Calculated properties

| crystal | system | theory | remark | magnitude of the difference between its faces' vacuum levels [eV] |
|---|---|---|---|---|
| unsupported 6-cation-layer HfO₂ (110) slab cleaved from the tetragonal P42/nmc phase | planes indexed using lattice constants 3.6, 3.6, 5.2 Å, after adsorption of 2 H₂O on each face of the 26 Å² cell | HSE06 on r²SCAN+rVV10 geometries | not checked against measurements; it may have no barrier to the lower form; sensitive to the arrangement of H; only metastable | 0.00 |
| unsupported 6-cation-layer ZrO₂ (010) slab cleaved from the antipolar Pbca phase | indexed with a = 10.1 Å, b = 5.3 Å, c = 5.1 Å, 2 × (O → NH) per 51 Å² on each surface | r²SCAN on r²SCAN+rVV10 geometries | not checked against measurements; sensitive to the arrangement of H | 0.00 |